First-principles data

LaTiRuO6 (P312) | r2SCAN | cell volume per atom 13.2 Å3/atom
Ca3MnAsF5 (P-3m1) | r2SCAN+U | ΔH_f -3.31 eV atom⁻¹
VO(AsO4) (Pnma) | DD-r2SCANH with spin-orbit coupling | calculated bandgap 4.52 eV
RuAu3P3 (P-1) | PET-MAD, harmonic, on a structure that the potential relaxed and DFT didn't | lowest zone-center optical phonon frequency (MLIP, imaginary shown as negative) 20 1/cm | highest Γ-point phonon frequency without LO-TO splitting (machine-learning potential) 468 1/cm | lowest cell-doubling zone-boundary phonon frequency (MLIP, imaginary modes shown as negative) 11 1/cm | most negative phonon frequency (MLIP, 0 if no imaginary modes) 0 1/cm | maximum phonon frequency (machine-learning potential) 468 1/cm | ⟨ω_ph⟩ (ML potential) 193 1/cm